Calculated properties

SiTeS (space group P2$_1$/c) / Meep, on r2SCAN with the gap of HSE06 / wire-grid extinction ratio at 193 nm 32.5 dB / wire-grid transmittance at 193 nm 26 %
VCr2MnAl (space group R3m) / r2SCAN meta-GGA / energy of formation -0.22 eV/atom
IrB (space group P$\bar{6}$m2) / r2SCAN meta-GGA / volume 10.8 Å³/atom
Pb3Sn (space group P4/mmm) / r2SCAN+rVV10 / shear modulus 10 GPa / Young's modulus 28 GPa